Computed values

At the r2SCAN+U level, Rb2NpO2Br4 (C2/m) shows an occupation n_2p per O atom of 4.3, an oxygen 2p band centre (filled states only, valence band top at zero) of -3.02 eV, an occupation n_4p per Br atom of 5.5 and a bromine 4p band centre (filled states only, valence band top at zero) of -0.86 eV.
At the r2SCAN meta-GGA level, LaAgAu (Pmma) shows an occupation n_5d per Au atom of 9.6 and an occupied Au 5d band centre relative to EF of -4.83 eV.
At the r2SCAN+U level, CdV2O4 (I41/a) shows an occupation n_4d per Cd atom of 9.9, a cadmium 4d band centre (filled states only, valence band top at zero) of -8.15 eV, an occupation n_3d per V atom of 3.1, a vanadium 3d band centre (filled states only, valence band top at zero) of -2.29 eV, an occupation n_2p per O atom of 5.1 and an oxygen 2p band centre (filled states only, valence band top at zero) of -4.25 eV.
According to r2SCAN+U, CuHgPtO4 (Imma) has an occupation n_2p per O atom of 5.0 and an oxygen 2p band centre (filled states only, valence band top at zero) of -3.90 eV.
According to r2SCAN meta-GGA, SrTcH9 (P63/mmc) has an occupation n_4d per Tc atom of 6.2, a technetium 4d band centre (filled states only, valence band top at zero) of -2.15 eV, an occupation n_1s per H atom of 1.2 and a hydrogen 1s band centre (filled states only, valence band top at zero) of -2.19 eV.
At the r2SCAN meta-GGA level, Ni3CuAl4 (P4/mmm) shows an occupation n_3d per Ni atom of 9.0, an occupied Ni 3d band centre relative to EF of -2.45 eV, an occupation n_3d per Cu atom of 9.7, an occupied Cu 3d band centre relative to EF of -4.26 eV, an occupation n_3p per Al atom of 2.4 and an occupied Al 3p band centre relative to EF of -4.63 eV.
According to r2SCAN+rVV10, Li3Ba2CdBi4 (P-4m2) has an occupation n_5p per Ba atom of 6.0, an occupied Ba 5p band centre relative to EF of -14.14 eV, an occupation n_4d per Cd atom of 10, an occupied Cd 4d band centre relative to EF of -9.25 eV, an occupation n_6s per Bi atom of 1.8 and an occupied Bi 6s band centre relative to EF of -10.75 eV.
According to r2SCAN meta-GGA, ScInSeS (R3m) has an occupation n_3d per Sc atom of 1.6, an occupation n_5s per In atom of 1.7, an indium 5s band centre (filled states only, valence band top at zero) of -3.75 eV, an occupation n_5p per In atom of 1.0, an occupation n_4p per Se atom of 4.7 and a selenium 4p band centre (filled states only, valence band top at zero) of -3.16 eV.